* chlorinated monoclinic HfO2(-111), with 2.3 terminal Cl and 6.9 bridging Cl per nm², recoil ejection of HfCl from the surface, kick along the outward normal to the group HfCl as a whole with ligands that it shared with its neighbours, which has 6 Hf-O, 1 Hf-Cl and 1 Cl-Hf bonds to the surface and whose Hf lies 2.88 Å below the highest atom, 1.31 nm² cell at 0 K, one trajectory after a recoil of 15.58 eV, the departing fragment being the kicked atoms with any ligands that hung on them, less any that have broken away: r2SCAN molecular dynamics (remark: may be off, as the trajectory didn't conserve energy well) kinetic energy of the departing fragment along the normal (at 137.69 fs) 3.01 eV, kinetic energy of the departing fragment along the normal (at 167.68 fs) 2.44 eV, kinetic energy of the departing fragment along the normal (at 203.68 fs) 2.52 eV, kinetic energy of the departing fragment along the normal (at 236.68 fs) 2.41 eV, kinetic energy of the departing fragment along the normal (at 272.68 fs) 2.10 eV, kinetic energy of the departing fragment along the normal (at 308.68 fs) 2.12 eV